{"formula": "GaN(0001)–Al2SiO5 interface structure", "case": "Ga dangling bond (backed by three N) with added Cl (charge 0; 0.1 Å into the GaN from the interface at the Ga face (0001) of GaN; nearest its centre are Cl at 1.1 Å, Ga at 1.1 Å and N at 2.2 Å) in a stack", "xc": "PBEsol on HSE06 geometries", "remark": "atoms' shifts narrowly missed their lab check; one small model of the interface; includes a wider rearrangement of the stack", "defect-induced Ga 2p BE shift in the initial-state approximation (one atom, 3.1 Å from the defect center) [eV]": 0.35, "defect-induced O 1s BE shift in the initial-state approximation (one atom, 3.2 Å from the defect center) [eV]": 0.24, "defect-induced O 1s BE shift without final-state effects (one atom 3.3 Å from the defect center, lower signed value of the 2 site types there) [eV]": -0.48, "initial-state O 1s core-level shift (CLS) in binding energy due to the defect for a single atom at 3.3 Å from its centre (higher in value of 2 inequivalent sites there) [eV]": -0.12, "defect-induced Al 2p BE shift in the initial-state approximation (one atom, 3.5 Å from the defect center) [eV]": 1.27, "defect-induced Ga 2p BE shift in the initial-state approximation (one atom, 3.5 Å from the defect center) [eV]": 0.43}
{"formula": "GaN(1-100)–SiO2 interface structure", "case": "Ga dangling bond (backed by three N) (charge +1; 1.0 Å into the GaN from the interface; nearest its centre are Ga at 0.0 Å, N at 1.9 Å and N at 1.9 Å) in a stack", "xc": "PBEsol on HSE06 geometries", "remark": "atoms' shifts narrowly missed their lab check; one small model of the interface", "defect-induced Ga 2p BE shift in the initial-state approximation (one atom, 0.0 Å from the defect center) [eV]": 1.89, "defect-induced ΔEB(N 1s) (initial state, one atom 1.9 Å from the defect center, 3rd highest of 3 distinct values there) [eV]": 0.91, "initial-state ΔBE(N 1s) due to the defect (single atom, 2nd highest ΔBE of 3 site types 1.9 Å from defect center) [eV]": 1.01, "defect-induced initial-state N 1s binding-energy shift for one atom 1.9 Å from the defect center (highest value among 3 site types at that distance) [eV]": 1.13, "mean initial-state Ga 2p core-electron binding energy shift (ΔCEBE) induced by the defect on 2 atoms lying 3.0 Å from its centre [eV]": 0.65, "mean initial-state Ga 2p core-electron binding energy shift (ΔCEBE) induced by the defect on 2 atoms lying 3.1 Å from its centre [eV]": 0.62}
{"formula": "amorphous HfO2/amorphous InGa3Zn2O8 heterostructure", "case": "O vacancy with 2 N in place of 2 O beside it (charge 0; 0.2 Å into the amorphous InGa3Zn2O8 from the interface; nearest its centre are N at 1.2 Å, Ga at 1.2 Å and Hf at 1.8 Å) in a stack", "xc": "PBEsol on HSE06 geometries", "remark": "atoms' shifts narrowly missed their lab check; one small model of the interface; includes a wider rearrangement of the stack; atoms move off their sites", "defect-induced Ga 2p BE shift in the initial-state approximation (one atom, 1.2 Å from the defect center) [eV]": 0.04, "defect-induced Hf 4f BE shift in the initial-state approximation (one atom, 1.8 Å from the defect center) [eV]": -0.54, "defect-induced Zn 2p BE shift in the initial-state approximation (one atom, 2.4 Å from the defect center) [eV]": 0.48, "defect-induced O 1s BE shift without final-state effects (one atom 2.7 Å from the defect center, lower signed value of the 2 site types there) [eV]": -0.16, "initial-state O 1s core-level shift (CLS) in binding energy due to the defect for a single atom at 2.7 Å from its centre (higher in value of 2 inequivalent sites there) [eV]": 0.57, "defect-induced O 1s BE shift in the initial-state approximation (one atom, 2.8 Å from the defect center) [eV]": -0.37}